DFT results

ωB97M-V//r2SCAN+rVV10 run on amorphous HfO2 with 6.7 OH per nm², reaction O-H* + HfCp(NMe2)3 → O-Hf(C5H5)(NMe2)2* + HNMe2 (HfCp(NMe2)3 = (cyclopentadienyl)tris(dimethylamido)hafnium) at a full inhibitor layer of methanesulfonic acid (bound by MeSO3H + OH* → CH3SO3* + H2O; 4.2 per nm²), less one molecule per cell,, 1.19 nm² cell (remark: not checked against measurements; a spectator ligand has slipped on or left its metal; an unconfirmed saddle; one patch of a glass that a learned potential made; the reference layer relaxed to a lower form) finished: energy of the transition state with respect to the separated reactants = 0.59 eV, energy barrier with respect to the adsorbed state = 1.63 eV, inhibitor-induced shift in transition-state energy (inhibited minus uninhibited surface, each at its best site) = 2.40 eV
HSE06-D3(BJ)//r2SCAN+rVV10 run on OH-terminated amorphous Ta2O5 (4.7 OH nm⁻²), tetrakis(tert-butoxo)hafnium adsorbed, 1.27 nm² periodic slab model (remark: not checked against measurements; crowded by its periodic images; one patch of a glass that a learned potential made; the slab has a lower form) finished: energy change on adsorption of the intact molecule (negative if bound) = -2.51 eV
HSE06-D3(BJ)//r2SCAN+rVV10 run on Si0.5Ge0.5(100)-(2×1), with one H on each dimer atom, etch step (*Ge)2(*GeH)Si(OH) + H2O(g) + H2O(g) → (*Ge)2Si(OH)2 + *GeH2 + H2O(g) (H2O breaking the Si-Ge dimer bond, with a second H2O as the proton's relay), at the Si that starts bonded to O at 1.66, Ge at 2.39, Ge at 2.39 and Ge at 2.46 Å, whose 2.46 Å bond breaks, 1.22 nm² cell (remark: its k-points omit Γ, so the gap may be too wide; one random arrangement of the alloy) finished: calculated initial thin-slab band gap including surface states = 2.03 eV, pre-reaction highest occupied energy level of the slab with respect to vacuum = -5.14 eV, energy of the lowest unoccupied state of the initial slab, referenced to vacuum = -3.10 eV, calculated band gap of the thin slab at the transition state, including surface states = 2.05 eV, calculated thin-slab E_gap incl. surface states after reaction and desorption of any volatile product = 2.07 eV, vacuum-aligned highest occupied level of the product slab, free of gaseous products = -5.15 eV
HSE06-D3(BJ)//r2SCAN+rVV10 run on amorphous Si3N4 with 4.3 NH2 and 4.3 NH per nm², MoO2Cl2 adsorbed on a full inhibitor layer of dichlorodimethylsilane (bound by SiMe2Cl2 + H* → SiC2H6Cl* + HCl; 2.6 per nm²), less one molecule per cell,, 1.16 nm² cell (remark: not checked against measurements; one patch of a glass that a learned potential made; the slab has a lower form) finished: energy change on adsorption of the intact molecule (negative if bound) = -1.48 eV
PBE0-D3(BJ) run on gas-phase reaction SiCl4(NH2Me) → SiCl4 + MeNH2 finished: Si-L bond length in the reactant (L = leaving ligand, bound through N) = 2.067 angstrom, sum of Wiberg-Mayer bond orders to the leaving ligand = 0.41, k_rel (relaxed force constant) of the bond undergoing dissociation = 71 N/m, Bader fragment charge of the leaving ligand before dissociation = 0.06 e, vertical bond dissociation energy, electronic energy only = 142 kJ/mol
LAK ΔSCF on r2SCAN geometries run on amorphous-phase InGaZnO4, O atom (neighbours Ga at 1.87 Å (which has 4 O), Ga at 1.92 Å (3 O), In at 2.32 Å (6 O); 2.63 Å from the defect) at interstitial H (charge -1; as H on metal; nearest metals Ga at 1.6 Å, Zn at 2.0 Å, Ga at 2.8 Å, In at 3.0 Å and Ga at 3.3 Å) (remark: not checked against measurements; a learned potential made the glass; usually not the lowest form at this charge; includes a lasting rearrangement of the glass; without the cell's charged background, about 0.2 eV higher per unit of positive charge) finished: O 1s binding energy relative to the average for oxygen in the defect-free film = 0.72 eV
ωB97X-D3(BJ) run on gaseous OsOCl3⁺, triplet, cation of: trichlorooxoosmium finished: vibrational zero-point energy = 0.206 eV, lowest vibrational frequency in the harmonic approximation = 101 1/cm, highest harmonic frequency = 1091 1/cm
PBEsol run on Mn-doped Rh Σ5 (210)[001] symmetric tilt grain boundary (fcc), Γ = 1/0.81 atoms/nm² (remark: only its sign in r2SCAN was checked against measurements) finished: solute-induced change in the work of separation per solute atom in the Rice-Wang model, lowest-energy site on either fracture surface (negative = embrittling) = -0.45 eV
r2SCAN run on nickel monosilicide (NiSi) (Pnma), isostructural with MnP, b axis shortest and c longest, compressed in the [001] direction and otherwise free to deform finished: dilatation ΔV/V_0 at an applied compressive strain of 10% = -3.4 %
optB88-vdW//r2SCAN+rVV10 run on pristine Ru(0001), reaction WCl5 → WCl3* + Cl* + Cl* (in which further bonds part too), 1.01 nm² periodic slab model (remark: r2SCAN+rVV10 missed its lab check on barriers) finished: energy barrier with respect to the adsorbed state = 0.17 eV, energy of the transition state with respect to the separated reactants = -4.41 eV
RPBE//rev-vdW-DF2 run on the reaction CH* → C* + H* on Mo(321) finished: intrinsic activation energy of the surface step, from the adsorbed reactant = 0.76 eV
r2SCAN+rVV10//rev-vdW-DF2 run on elementary step CCHCHCHC* → CHCHCHC* + C* on Al-terminated θ-phase CuAl2(001) (remark: not checked against measurements) finished: ΔE of reaction with adsorbates at infinite separation = 0.66 eV
CCSD(T)//ωB97X-D3(BJ) run on the gas-phase dissociation Nb(OH) → Nb + OH (remark: not checked against measurements) finished: ΔE_diss(0 K) = 4.78 eV
LDA run on tetragonal (P42/nmc) phase of ZrO2 doped with Bi on 18.8% of cation sites, with 4.69% of the O sites vacant for charge compensation, fully relaxed, single Zr26Bi6O61 SQS (remark: not checked against measurements; the cell is held, and may deform if free) finished: average high-frequency dielectric constant ε_∞ = 5.91
DD-r2SCAN run on HZO (HfZrO4) (Pc), manganese dopant on a hafnium site (Mn_Hf), overall spin moment 4 μB when the defect charge is -1, 5 μB when it is -2 (remark: the host also self-traps holes; from an extrapolated curve; such barriers missed their lab check, and real ones can be far lower) finished: classical hole capture barrier at charge -2 from the configuration coordinate diagram = 0.63 eV
RPBE on r2SCAN geometries run on a vacancy of Ni in amorphous Ni55W45, mean over sites (remark: not checked against measurements; a learned potential made the glass; sites were chosen for an easy hop of the host's atom) finished: E_f (vs. bulk Ni) = 1.34 eV
ωB97M-V//ωB97X-D3(BJ) run on GaCl⁺ formation from gaseous GaHCl⁺ by neutral loss of H (remark: not checked against measurements) finished: energy of dissociation at 0 K = 3.34 eV
RPBE//r2SCAN+rVV10 run on amorphous SiO2 with 1.4 free OH per nm², reaction Si* + Hdmae(g) → Si(dmae)* + H* (on O) (dmae = 2-dimethylaminoethoxide) at a top Si atom (originally bonded to 4 O), 1.45 nm² cell (remark: not checked against measurements; one patch of a glass that a learned potential made; the site is in a strained three-membered ring; the surface is metastable, as it has a lower form) finished: ligand uptake energy (negative = exothermic) = -1.23 eV
optB88-vdW on rev-vdW-DF2 geometries run on bare Co(0001), ordered monolayer of the amine C4H11N (R-NH2 → RNH2*, R = butyl), 3.81 molecules per nm², 1 per cell (remark: this kind of calculation missed its lab check; such changes were mostly too negative; noisy by about 0.05 eV) finished: work function shift relative to the uncoated surface = -2.56 eV
ωB97M-V//ωB97X-D3(BJ) run on gas-phase dissociation GaMe2(NH2)⁻ → GaMe2 + NH2⁻ (remark: not checked against measurements; the ion is at best metastable) finished: energy of dissociation at 0 K = 2.96 eV
transition-state theory on HSE06-D3(BJ)//r2SCAN+rVV10 run on Ge(100)-(2×1), with one H on each dimer atom, reaction PCl3 → PCl2* + Cl*, 1.28 nm² cell, gas at 10 Pa (remark: r2SCAN+rVV10 missed its lab check on sticking probabilities; a lower path may exist; a structure isn't fully relaxed; other bonds change too; the saddle may be that of another motion; with estimated vibrations) finished: log10(k/s⁻¹) from the adsorbed state at 250 °C = -9.9
scalar-relativistic r2SCAN run on single gas-phase pair of neutral F and Cl atoms, best candidate found for the electronic ground state finished: ε_HOMO(R = 0.35 Å) = -2.60 eV, ε_HOMO(R = 0.4 Å) = -4.01 eV, ε_HOMO(R = 0.45 Å) = -4.13 eV, ε_HOMO(R = 0.5 Å) = -4.86 eV, ε_HOMO(R = 0.6 Å) = -5.36 eV, ε_HOMO(R = 0.7 Å) = -4.69 eV
r2SCAN-D4//ωB97X-D3(BJ) run on gas-phase dissociative ionization e⁻ + GeHEt3 → GeEt3 + H⁺ + 2 e⁻ (remark: not checked against measurements) finished: thermodynamic threshold (T = 0 K) = 17.09 eV
HISS run on O vacancy in the near-interface region of crystalline monoclinic HfO2(001) on amorphous SiO2, 0.8 Å from interface 2 on the m-HfO2 side, 2-fold Hf-coordinated site (remark: one site in one model; shallow levels aren't counted) finished: preferred charge state with E_F at the top of the valence band of monoclinic HfO2 = 2 e, thermodynamically stable charge q with E_F at E_C of monoclinic HfO2 = -1 e
r2SCAN run on additional O atom in a-Ti35Si22N43, in one cell, at the highest saddle of the easiest endless path, with nearby atoms Si 1.70, Ti 1.98, Ti 2.09 Å away (remark: a learned potential made the glass) finished: QTAIM charge on O = -1.49 e, approximate partial molar volume of oxygen (per atom) = 3.8 Å3, change in the cell's magnetic moment on adding O = 1.14 μB, largest displacement of any host atom (here Si) = 0.76 angstrom
PBEsol run on vacancy formed by removing one surface Al atom from Al-terminated I4/mmm Al4Ca(101), non-reconstructed surface, lowest-γ termination (remark: not checked against measurements; this ideal face wouldn't be stable in equilibrium) finished: effective formation energy with chemical potentials set by the stoichiometric bulk crystal at 300 °C = 0.24 eV
LDA run on (110)-oriented TiO2/SnO2 superlattice in the rutile structure, 3 and 1 cation planes in turn, stress-free, space group P1, the ideal rutile cell's axes a ≤ b, single domain at 0 K and fixed strain (remark: the same calculation in r2SCAN+rVV10 missed its lab check; the rutile cell can't hold a distortion that may lower it; the cell is polar, so this may be a frozen ferroelectric's response; undoped rutile TiO2 comes out much too soft) finished: dielectric constant perpendicular to the layers from a finite difference between ±1 MV/cm = 45.0, polarization induced by 1 MV/cm (normal to the layers, in the stiffer sense) = 3.89 μC/cm², energy density stored at 1 MV/cm (normal to the layers, in the stiffer sense) = 1.94 J/cm³, polarization induced by 1 MV/cm (normal to the layers, in the softer sense) = 3.90 μC/cm², energy density stored at 1 MV/cm (normal to the layers, in the softer sense) = 1.94 J/cm³
transition-state theory on HSE06-D3(BJ)//r2SCAN+rVV10 run on fluorinated β-Ga2O3(010), with 11.6 F per nm², ligand transfer F* + SiCl4 → Cl* + SiFCl3, which hands Cl to a top Ga atom (originally bonded to 3 F and 2 O), 1.37 nm² cell (remark: r2SCAN+rVV10 missed its lab check on barriers; the surface is metastable, as it has a lower form) finished: log10 r (r in s⁻¹ per free site) from the gas phase at 1 Torr, 150 °C = 3.3, log10 r (r in s⁻¹ per free site) from the gas phase at 1 Torr, 250 °C = 2.8, log10 r (r in s⁻¹ per free site) from the gas phase at 1 Torr, 350 °C = 2.4, log10 of the rate constant (s⁻¹) from the adsorbed state at 150 °C = 7.9, log10 of the rate constant (s⁻¹) from the adsorbed state at 250 °C = 8.9, log10 of the rate constant (s⁻¹) from the adsorbed state at 350 °C = 9.5
r2SCAN+rVV10 run on hydroxylated monoclinic ZrO2(-111), with 4.5 bridging OH per nm², full inhibitor layer of acetic acid (bound by AcOH + OH* → C2H3O2* + H2O), 1.33 nm² cell, 4.5 molecules per nm² finished: average O-Zr distance in the surface bonds = 2.29 angstrom, average C-Zr distance in the surface bonds = 2.72 angstrom, average Bader charge on each molecule's largest adsorbed fragment = -0.75 e, μ_cell(inhibited) − μ_cell(uninhibited), positive for the positive end outward = 0.62 e Å
r2SCAN+rVV10 run on charge-compensated La/Ga co-doped polar orthorhombic Hf0.5Zr0.5O2 (Pca2_1) with La on 3.12% and Ga on 3.12% of cation sites and vacancies on 1.56% of O sites, zero stress, one Hf15Zr15LaGaO63 SQS supercell, coherent switching, oxygen moving across the cation planes, Pbcm pathway (remark: not checked against measurements) finished: ferroelectric switching barrier = 138.4 meV per formula unit, energy of the switched state relative to the initial state, with the dopant sites unchanged = 1.6 meV per formula unit, spontaneous polarisation along c, taken as half the switched charge = 66.8 μC/cm²
HSE06-D3(BJ)//r2SCAN+rVV10 run on unmodified (10-10) surface of B4-type (wurtzite) ZnO, reaction Zn* + 2 HCl(g) + CO(g) → Zn vacancy holding 2 H + ZnCl2(CO)(g) at a top Zn atom (originally bonded to 3 O), in-plane supercell area: 1.34 nm2 (remark: not checked against measurements) finished: overall ΔE per removed atom = -1.36 eV
r2SCAN+rVV10 run on SiH3 adsorbed on Ir(111), with a quarter layer of O in fcc hollows (2×2), coverage 0.98 per nm², intact (remark: at best metastable, as a reacted form is lower in r2SCAN+rVV10) finished: Bader net charge on the adsorbed molecule or its fragments = 0.52 e, Δφ upon adsorption = 0.06 eV, absolute value of the Hirshfeld magnetic moment on the adsorbate = 0.00 Bohr magnetons